First-principles data

According to the study of a defect in HSE06 (with r²SCAN+rVV10's lattice and size correction), Cu_i in Cu2Ga2Te3S (space group No. 5) has a HSE06 donor charge transition level below the conduction band minimum of 0.13 eV, a defect acceptor charge transition level (CTL) relative to EV from the HSE06 hybrid functional of 1.43 eV and a depth of the deepest CTL from the closest band edge (HSE06 hybrid functional) of 0.13 eV.

According to a hydrogen-like model (on r²SCAN's band mass), Sb_Be in Be2GeSiAs4 (space group No. 82) (remark: a hydrogen-like estimate) has a HSE06 donor charge transition level below the conduction band minimum of 0.03 eV.

According to the study of a defect in HSE06 (with r²SCAN+rVV10's lattice and size correction), W_Sc in ScSb3Te6 (space group No. 166) has a HSE06 donor charge transition level below the conduction band minimum of 0.86 eV and a depth of the deepest CTL from the closest band edge (HSE06 hybrid functional) of 0.16 eV.

At the the study of a defect in HSE06 (with r²SCAN's lattice and size correction) level, Ni_Zn in triclinic zinc molybdate shows a HSE06 donor charge transition level below the conduction band minimum of 4.50 eV, a defect acceptor charge transition level (CTL) relative to EV from the HSE06 hybrid functional of 5.02 eV and a depth of the deepest CTL from the closest band edge (HSE06 hybrid functional) of 0.80 eV.

At the the study of a defect in HSE06 (with r²SCAN's lattice and size correction) level, F on S's site in CdGa4P4S (space group R3m) shows a HSE06 donor charge transition level below the conduction band minimum of 1.07 eV, a defect acceptor charge transition level (CTL) relative to EV from the HSE06 hybrid functional of 1.28 eV and a depth of the deepest CTL from the closest band edge (HSE06 hybrid functional) of 1.07 eV.

According to the study of a defect in HSE06 (with r²SCAN+rVV10's lattice and size correction), Mo_i in 2H-molybdenum disulfide (space group No. 194) has a HSE06 donor charge transition level below the conduction band minimum of 0.30 eV, a defect acceptor charge transition level (CTL) relative to EV from the HSE06 hybrid functional of 1.16 eV and a depth of the deepest CTL from the closest band edge (HSE06 hybrid functional) of 0.55 eV.

According to the study of a defect in HSE06 (with r²SCAN's lattice and size correction), Os_Al in CdAlSbSe (space group No. 160) has a HSE06 donor charge transition level below the conduction band minimum of 0.32 eV and a depth of the deepest CTL from the closest band edge (HSE06 hybrid functional) of 0.32 eV.

According to the study of a defect in HSE06 (with r²SCAN+rVV10's lattice and size correction), Sn_Bi in Bi4Te3S3 (space group No. 160) has a HSE06 donor charge transition level below the conduction band minimum of 0.08 eV, a defect acceptor charge transition level (CTL) relative to EV from the HSE06 hybrid functional of 0.68 eV and a depth of the deepest CTL from the closest band edge (HSE06 hybrid functional) of 0.08 eV.

According to the study of a defect in HSE06 (with r²SCAN's lattice and size correction), H on O's site in Ba3W2O9 (space group R-3c) has a HSE06 donor charge transition level below the conduction band minimum of 1.11 eV, a defect acceptor charge transition level (CTL) relative to EV from the HSE06 hybrid functional of 3.97 eV and a depth of the deepest CTL from the closest band edge (HSE06 hybrid functional) of 1.11 eV.

According to the study of a defect in HSE06 (with r²SCAN+rVV10's lattice and size correction), interstitial Se in HfZr2Se6 (space group P-3m1) has a HSE06 donor charge transition level below the conduction band minimum of 0.99 eV and a depth of the deepest CTL from the closest band edge (HSE06 hybrid functional) of 0.04 eV.

At the a hydrogen-like model (on r²SCAN+rVV10's band mass) level, Zr_Sb in BiSbTe3 (space group No. 10) (remark: a hydrogen-like estimate) shows a HSE06 donor charge transition level below the conduction band minimum of 0.00 eV and a depth of the deepest CTL from the closest band edge (HSE06 hybrid functional) of 0.00 eV.

At the a hydrogen-like model (on r²SCAN+rVV10's band mass) level, H_i in Ag2CdSnSe2S2 (space group No. 5) (remark: a hydrogen-like estimate) shows a HSE06 donor charge transition level below the conduction band minimum of 0.01 eV and a depth of the deepest CTL from the closest band edge (HSE06 hybrid functional) of 0.01 eV.

At the the study of a defect in HSE06 (with r²SCAN's lattice and size correction) level, Ti_i in columbite titanium dioxide shows a HSE06 donor charge transition level below the conduction band minimum of 0.04 eV and a depth of the deepest CTL from the closest band edge (HSE06 hybrid functional) of 1.03 eV.

According to the study of a defect in HSE06 (with r²SCAN's lattice and size correction), Au_Zn in Sr2ZnS3 (space group No. 62) has a HSE06 donor charge transition level below the conduction band minimum of 3.09 eV, a defect acceptor charge transition level (CTL) relative to EV from the HSE06 hybrid functional of 0.77 eV and a depth of the deepest CTL from the closest band edge (HSE06 hybrid functional) of 0.77 eV.

At the the study of a defect in HSE06 (with r²SCAN's lattice and size correction) level, Sb_Ti in Ba2Ti3O8 (space group No. 12) shows a HSE06 donor charge transition level below the conduction band minimum of 1.20 eV, a defect acceptor charge transition level (CTL) relative to EV from the HSE06 hybrid functional of 3.14 eV and a depth of the deepest CTL from the closest band edge (HSE06 hybrid functional) of 1.20 eV.

At the the study of a defect in HSE06 (with r²SCAN+rVV10's lattice and size correction) level, Bi_Se in skippenite (Bi2TeSe2) shows a HSE06 donor charge transition level below the conduction band minimum of 0.65 eV, a defect acceptor charge transition level (CTL) relative to EV from the HSE06 hybrid functional of 0.51 eV and a depth of the deepest CTL from the closest band edge (HSE06 hybrid functional) of 0.51 eV.